According to r2SCAN, Na on Ti's site in rhombohedral BaTiO3 (space group R3m) has a distance from the Na atom to its nearest neighbour, O (charge 0) of 2.06 Å, a displacement of the Na atom from the lattice site (charge 0) of 0.17 Å, a distance from the Na atom to its nearest neighbour, O (charge -1) of 2.20 Å, a displacement of the Na atom from the lattice site (charge -1) of 0.16 Å, a distance from the Na atom to its nearest neighbour, O (charge -3) of 2.21 Å and a displacement of the Na atom from the lattice site (charge -3) of 0.14 Å.